Si(100)-(2×1), with one H on each dimer atom, band of the umbrella of CH3 bonded to C (3 modes per cell) at the reacting site after the step Si-H* + Hf(NEtMe)4 → Si-Hf(NEtMe)3* + HNEtMe, 1.2 nm² cell by r²SCAN+rVV10 (remark: not checked against measurements; this method's intensities are noisy on Si and Ge, and weak ones by twofold or more; the product may have lower forms) => IR band intensity per simulation cell (electric field along the surface normal) 9.4 km/mol
a free-standing (001) film of 2 cation layers cut from tetragonal (P42/nmc) ZrO2, indexed on a 3.6 × 3.6 × 5.2 Å cell, in-plane lattice relaxed, with areas as cut, bare by r²SCAN+rVV10 (remark: not checked against measurements) => lower principal in-plane strain from the bulk's lattice (positive if tensile) -8.48 %, higher principal in-plane strain from the bulk's lattice (positive if tensile) 9.64 %, energy gained by relaxing the in-plane lattice 438.5 meV per cation
tetragonal B2C2Lu [P4/mbm, no. 127], crystal structure from r2SCAN by PBEsol + Boltzmann transport with a constant mean free path (remark: not checked against measurements) => three-axis-averaged transverse orbital Δρ/ρ(0) at Bℓ = 100 T nm (ℓ the mean free path) 0.83 %, three-axis-averaged transverse orbital Δρ/ρ(0) at Bℓ = 1000 T nm (ℓ the mean free path) 20 %, relative resistivity change from orbital motion in a longitudinal magnetic field, averaged over three axes at Bℓ = 100 T nm 0.27 %, relative resistivity change from orbital motion in a longitudinal magnetic field, averaged over three axes at Bℓ = 1000 T nm 8.9 %
clean W(110) surface, HfCl4 adsorbed on a full inhibitor layer of trimethoxy(propyl)silane (bound by Si(nPr)(OMe)3 → SiC5H13O2* + CH2O* + ½ H2; 2.0 per nm²), less one molecule per cell,, in-plane cell area 1.48 nm² by optB88-vdW//r²SCAN+rVV10 (remark: not checked against measurements; the reference layer relaxed to a lower form) => E_ads of the molecule (negative = bound) -2.39 eV
clean (-111) facet of monoclinic HfO2, reaction HfCl4 → HfCl3* + Cl* (dissociative adsorption), in-plane supercell area 1.31 nm² by transition-state theory on RPBE//r²SCAN+rVV10 (remark: r2SCAN+rVV10 missed its lab check on barriers; a lower path may exist) => log10 k (s⁻¹) for barrier crossing from the adsorbed state, 100 °C 4.7, log10 k (s⁻¹) for barrier crossing from the adsorbed state, 200 °C 6.3, log10 k (s⁻¹) for barrier crossing from the adsorbed state, 300 °C 7.4, log10 k (s⁻¹) for barrier crossing from the adsorbed state, 400 °C 8.1
the gas-phase dissociation Pd(OAc) → Pd + OAc by ωB97M-V//ωB97X-D3(BJ) (remark: not checked against measurements) => bond dissociation energy (BDE) at 0 K 2.80 eV
wurtzite AlN with Ca on 8.33% of the cation sites and Hf on 8.33% of the cation sites, (0001) film at 0% biaxial strain, one quasi-random Al40Ca4Hf4N48 cell by PBEsol (remark: the same calculation in r2SCAN+rVV10 missed its lab check) => high-frequency relative permittivity ε_∞ perpendicular to c 5.01, ε_∞ parallel to c 5.29
dissociative electron ionisation of an isolated SiH(OH)2 molecule into SiH(OH)⁺, neutral OH and 2 outgoing electrons by CCSD(T)//ωB97X-D3(BJ) (remark: not checked against measurements) => thermodynamic threshold (T = 0 K) 12.69 eV
Al-doped polar orthorhombic (Pca2_1) Hf0.5Zr0.5O2 with Al on 6.25% of cation sites, compensating vacancies on 1.56% and uncompensated vacancies on 3.12% of the O sites, stress-free, Hf15Zr15Al2O61 SQS supercell, one configuration by r²SCAN+rVV10 (remark: not checked against measurements) => unit-cell parameter a 5.218 Å, lattice parameter b 5.010 Å, unit-cell edge c 5.033 Å
Br in place of one Ni atom 4.4 Å below the Ni-terminated δ-Ni2Si(100) surface, axes b < a < c by rev-vdW-DF2 (remark: this method missed its lab check on pure metals; the clean slab may be magnetic; metastable, as a structure with a displaced host atom lies over 1 eV lower) => substitutional defect formation energy E_f (Br source: gaseous HBr − ½ H2, Ni sink: ferromagnetic solid Ni) 5.14 eV
Pt(CH2)(CH3)(cod) adsorbed on Si-terminated PtSi(011) (axes b < a < c), cod: 1,5-cyclooctadiene by r²SCAN+rVV10//rev-vdW-DF2 (remark: the same calculation in rev-vdW-DF2 missed its lab check) => ΔE_f (vs. Pt(s), CH4(g), H2(g)) 8.25 eV
F2 on am-SiO2 with a surface OH concentration of 4.1×10¹⁴ cm⁻², coverage 0.69 per nm², reacted: split into F (on Si) and OHF (with OH from the surface, unbound), 1 F-F bond opened by HSE06-D3//r²SCAN+rVV10 (remark: the same calculation in r2SCAN+rVV10 missed its lab check; one small patch, and a learned potential made the glass; the surface is metastable, as it has a lower form; other products may be lower) => reactive chemisorption energy, gas-phase reference (negative = exothermic) -1.95 eV